## (101) face of alpha-cristobalite (SiO$_2$) bearing 4.9 OCH$_3$ groups per square nanometer, Si atom (in Cl3Si; bonded to 3 Cl, and to O of the surface) of reacted SiCl4 (split into Cl3Si (on O) and CH3Cl (with CH3 from the slab, with no bond to the surface)), coverage 0.61 per nm²
HSE06 ΔSCF on r²SCAN+rVV10 geometries results
remark: its lab check passed, but had no case like this; other products may be lower
Si 2p3/2 BE (vs. E$_{vac}$ of the adsorbate-free surface, one-point calibration to experiment): 108.67 eV
Si 2p3/2 core-level shift with respect to the substrate line: 1.05 eV

## Cl/Si(100)-(2×1) (1 ML, one Cl per dimer atom), surface Si atom (bonded to Cl and 2 Si, and to O of the adsorbate; 1.9 Å below the adsorbate-free surface's top heavy atom; one of 2 alike) beside reacted SOCl2 (split into Cl2S (with no bond to the surface) and O (on Si)), coverage 0.85 per nm²
PBEsol ΔSCF on r²SCAN+rVV10 geometries results
remark: its lab check passed, but had no case like this; other products may be lower
Si 2p3/2 BE (vs. E$_{vac}$ of the adsorbate-free surface, one-point calibration to experiment): 106.49 eV
Si 2p3/2 core-level shift with respect to the substrate line: 1.49 eV